Simulation summary

Calculations on K3Ac3NpO8 (space group R-3m) with r²SCAN shifted to the HSE06 gap yield a long-wavelength refractive index of 1.79, an electronic part of the relative permittivity (ε_el) of 3.20, a n(589 nm) of 1.82, a Δn (long-wavelength limit) of 0.104, a birefringence at 589 nm of 0.110 and an Abbe no. of 30.

Calculations on BiMgO(AsO4) (space group P-1) with r²SCAN shifted to the HSE06 gap yield a long-wavelength refractive index of 1.95, an electronic part of the relative permittivity (ε_el) of 3.79, a n(589 nm) of 1.99, a Δn (long-wavelength limit) of 0.072, a birefringence at 589 nm of 0.078 and an Abbe no. of 31.

With r²SCAN+rVV10 shifted to the HSE06 gap, we obtain for BaSn2O2(OH)2 (space group P21/m) a long-wavelength refractive index of 2.08, an electronic part of the relative permittivity (ε_el) of 4.34, a n(589 nm) of 2.22, a Δn (long-wavelength limit) of 0.189, a birefringence at 589 nm of 0.304 and an Abbe no. of 9.3.

Calculations on Ac2RuO5 (space group I4/m) with r²SCAN shifted to the HSE06 gap yield a long-wavelength refractive index of 2.34, an electronic part of the relative permittivity (ε_el) of 5.47, a n(589 nm) of 2.55, a Δn (long-wavelength limit) of 0.139, a birefringence at 589 nm of 0.281 and an E_onset (direct absorption, α = 1/μm) of 2.53 eV.

With r²SCAN shifted to the HSE06 gap, we obtain for Gd10S19 (space group P42/n) a long-wavelength refractive index of 2.86, an electronic part of the relative permittivity (ε_el) of 8.15, a n(589 nm) of 3.25, a Δn (long-wavelength limit) of 0.251, a birefringence at 589 nm of 0.479 and an E_onset (direct absorption, α = 1/μm) of 2.18 eV.

With r²SCAN+rVV10 shifted to the HSE06 gap, we obtain for Rb2LiYAt6 (space group Fm-3m) a long-wavelength refractive index of 2.07, an electronic part of the relative permittivity (ε_el) of 4.29, a n(589 nm) of 2.18, an Abbe no. of 12, an E_onset (direct absorption, α = 1/μm) of 3.52 eV and a calculated absorption onset relative to the band gap of 0.14 eV.

With r²SCAN shifted to the HSE06 gap, we obtain for Eu2Nb2O7 (space group C2/m) a long-wavelength refractive index of 2.63, an electronic part of the relative permittivity (ε_el) of 6.94, a Δn (long-wavelength limit) of 0.235, a birefringence at 589 nm of 1.401, an E_onset (direct absorption, α = 1/μm) of 1.26 eV and a calculated absorption onset relative to the band gap of 0.04 eV.

With r²SCAN+rVV10 shifted to the HSE06 gap, we obtain for C10H16Ag2Br4N4 (space group P21/c) a long-wavelength refractive index of 1.78, an electronic part of the relative permittivity (ε_el) of 3.18, a n(589 nm) of 1.82, a Δn (long-wavelength limit) of 0.105, a birefringence at 589 nm of 0.109 and an Abbe no. of 28.

As measured, ZnS (wurtzite, P63mc) has a size of the birefringence of 0.02. As measured, ZnS (zinc blende, F-43m) has an electronic permittivity of 5.1. As measured, ZnS (β, F-43m) has a refractive index of 2.4. Calculations on ZnS polytype 54R with r²SCAN shifted to the HSE06 gap yield a long-wavelength refractive index of 2.28, an electronic part of the relative permittivity (ε_el) of 5.21, a n(589 nm) of 2.37, a Δn (long-wavelength limit) of 0.004, a birefringence at 589 nm of 0.005 and an Abbe no. of 20.

With r²SCAN+U shifted to the HSE06 gap, we obtain for Li2LaCeF8 (space group I-4) a long-wavelength refractive index of 1.48, an electronic part of the relative permittivity (ε_el) of 2.19, a n(589 nm) of 1.49, a Δn (long-wavelength limit) of 0.021, a birefringence at 589 nm of 0.022 and an Abbe no. of 110.

With r²SCAN+rVV10 shifted to the HSE06 gap, we obtain for BaCu2Te2 (space group Fddd) a long-wavelength refractive index of 3.09, an electronic part of the relative permittivity (ε_el) of 9.52, a n(589 nm) of 3.95, a Δn (long-wavelength limit) of 0.261, a birefringence at 589 nm of 0.545 and an E_onset (direct absorption, α = 1/μm) of 1.77 eV.

Calculations on K3La3PaS8 (space group R-3m) with r²SCAN+rVV10 shifted to the HSE06 gap yield a long-wavelength refractive index of 2.08, an electronic part of the relative permittivity (ε_el) of 4.33, a n(589 nm) of 2.14, a Δn (long-wavelength limit) of 0.155, a birefringence at 589 nm of 0.213 and an E_onset (direct absorption, α = 1/μm) of 2.00 eV.

Calculations on K3Ag(SCN)4 (space group P21/c) with r²SCAN shifted to the HSE06 gap yield a long-wavelength refractive index of 1.79, an electronic part of the relative permittivity (ε_el) of 3.20, a n(589 nm) of 1.83, a Δn (long-wavelength limit) of 0.226, a birefringence at 589 nm of 0.252 and an Abbe no. of 25.

Calculations on TlCaPS4 (space group P21/m) with r²SCAN+rVV10 shifted to the HSE06 gap yield a long-wavelength refractive index of 2.32, an electronic part of the relative permittivity (ε_el) of 5.38, a n(589 nm) of 2.43, a Δn (long-wavelength limit) of 0.074, a birefringence at 589 nm of 0.091 and an Abbe no. of 17.

Calculations on SrBiO2I (space group Cmcm) with r²SCAN shifted to the HSE06 gap yield a long-wavelength refractive index of 2.13, an electronic part of the relative permittivity (ε_el) of 4.52, a n(589 nm) of 2.20, a Δn (long-wavelength limit) of 0.099, a birefringence at 589 nm of 0.108 and an Abbe no. of 22.

With r²SCAN shifted to the HSE06 gap, we obtain for KSnF5 (space group C2/c) a long-wavelength refractive index of 1.36, an electronic part of the relative permittivity (ε_el) of 1.84, a n(589 nm) of 1.36, a Δn (long-wavelength limit) of 0.015, a birefringence at 589 nm of 0.015 and an Abbe no. of 85.

With r²SCAN shifted to the HSE06 gap, we obtain for Na2AlF5 (space group Cmcm) a long-wavelength refractive index of 1.30, an electronic part of the relative permittivity (ε_el) of 1.69, a n(589 nm) of 1.30, a Δn (long-wavelength limit) of 0.001, a birefringence at 589 nm of 0.001 and an Abbe no. of 120.

Calculations on NaBi2USe6 (space group R3) with r²SCAN+rVV10 shifted to the HSE06 gap yield a long-wavelength refractive index of 3.17, an electronic part of the relative permittivity (ε_el) of 10.0, a n(589 nm) of 4.07, a Δn (long-wavelength limit) of 0.030, a birefringence at 589 nm of 0.101 and an E_onset (direct absorption, α = 1/μm) of 1.81 eV.

Calculations on C8H12O2 (space group P21) with r²SCAN+rVV10 shifted to the HSE06 gap yield a long-wavelength refractive index of 1.66, an electronic part of the relative permittivity (ε_el) of 2.77, a n(589 nm) of 1.69, a Δn (long-wavelength limit) of 0.238, a birefringence at 589 nm of 0.272 and an Abbe no. of 33.

Calculations on CrP4O12 (space group C2/c) with r²SCAN+U shifted to the HSE06 gap yield a long-wavelength refractive index of 2.38, an electronic part of the relative permittivity (ε_el) of 5.69, a n(589 nm) of 1.35, a Δn (long-wavelength limit) of 0.865, a birefringence at 589 nm of 0.746 and an E_onset (direct absorption, α = 1/μm) of 0.74 eV.

Calculations on TlErTe2 (space group R-3m) with r²SCAN+rVV10 shifted to the HSE06 gap yield a long-wavelength refractive index of 2.97, an electronic part of the relative permittivity (ε_el) of 8.82, a n(589 nm) of 3.38, a Δn (long-wavelength limit) of 0.088, a birefringence at 589 nm of 0.092 and an E_onset (direct absorption, α = 1/μm) of 2.55 eV.

Calculations on CsCa(CO3)F (space group P-62m) with r²SCAN shifted to the HSE06 gap yield a long-wavelength refractive index of 1.59, an electronic part of the relative permittivity (ε_el) of 2.52, a n(589 nm) of 1.60, a Δn (long-wavelength limit) of 0.097, a birefringence at 589 nm of 0.103 and an Abbe no. of 69.

With r²SCAN shifted to the HSE06 gap, we obtain for Sr4LaO(BO3)3 (space group Cm) a long-wavelength refractive index of 1.71, an electronic part of the relative permittivity (ε_el) of 2.91, a n(589 nm) of 1.73, a Δn (long-wavelength limit) of 0.021, a birefringence at 589 nm of 0.022 and an Abbe no. of 55.

Calculations on Ca2CrAsO6 (space group P21/m) with r²SCAN+U shifted to the HSE06 gap yield a long-wavelength refractive index of 2.03, an electronic part of the relative permittivity (ε_el) of 4.12, a n(589 nm) of 2.08, a Δn (long-wavelength limit) of 0.037, a birefringence at 589 nm of 0.036 and an Abbe no. of 27.

Calculations on Cs3Tl3CrBr8 (space group C2/m) with r²SCAN+U+rVV10 shifted to the HSE06 gap yield a long-wavelength refractive index of 1.76, an electronic part of the relative permittivity (ε_el) of 3.10, a n(589 nm) of 1.80, a Δn (long-wavelength limit) of 0.029, a birefringence at 589 nm of 0.031 and an Abbe no. of 28.

With r²SCAN shifted to the HSE06 gap, we obtain for pyrochlore-type Pd2In2O7 a long-wavelength refractive index of 2.63, an electronic part of the relative permittivity (ε_el) of 6.90, a n(589 nm) of 2.80, an Abbe no. of 12, an E_onset (direct absorption, α = 1/μm) of 3.54 eV and a calculated absorption onset relative to the band gap of 0.21 eV.

Calculations on Ca2PuBr6 (space group R-3) with r²SCAN+rVV10 shifted to the HSE06 gap yield a long-wavelength refractive index of 1.86, an electronic part of the relative permittivity (ε_el) of 3.47, a n(589 nm) of 1.66, a Δn (long-wavelength limit) of 0.145, a birefringence at 589 nm of 0.439 and an E_onset (direct absorption, α = 1/μm) of 1.75 eV.

Calculations on MnGe2Br6 (space group C2/m) with r²SCAN+U+rVV10 shifted to the HSE06 gap yield a long-wavelength refractive index of 2.29, an electronic part of the relative permittivity (ε_el) of 5.25, a n(589 nm) of 2.42, a Δn (long-wavelength limit) of 0.095, a birefringence at 589 nm of 0.116 and an Abbe no. of 13.

Calculations on Fr2KCrCl6 (space group Fm-3m) with r²SCAN+U+rVV10 shifted to the HSE06 gap yield a long-wavelength refractive index of 1.74, an electronic part of the relative permittivity (ε_el) of 3.03, a n(589 nm) of 1.77, an Abbe no. of 33, an E_onset (direct absorption, α = 1/μm) of 4.45 eV and a calculated absorption onset relative to the band gap of 0.29 eV.

As measured, V2O5 (Pmmn) has a refractive index of 2.42 and an electronic permittivity of 4. With r²SCAN shifted to the HSE06 gap, we obtain for zeta-V2O5 (space group C2/m) a long-wavelength refractive index of 2.27, an electronic part of the relative permittivity (ε_el) of 5.14, a n(589 nm) of 2.39, a Δn (long-wavelength limit) of 0.109, a birefringence at 589 nm of 0.113 and an Abbe no. of 13.

Calculations on CsYCdCl6 (space group P312) with r²SCAN+rVV10 shifted to the HSE06 gap yield a long-wavelength refractive index of 1.65, an electronic part of the relative permittivity (ε_el) of 2.72, a n(589 nm) of 1.67, a Δn (long-wavelength limit) of 0.007, a birefringence at 589 nm of 0.008 and an Abbe no. of 40.

With r²SCAN shifted to the HSE06 gap, we obtain for Sr3Ga4O9 (space group P-1) a long-wavelength refractive index of 1.73, an electronic part of the relative permittivity (ε_el) of 3.01, a n(589 nm) of 1.76, a Δn (long-wavelength limit) of 0.017, a birefringence at 589 nm of 0.017 and an Abbe no. of 42.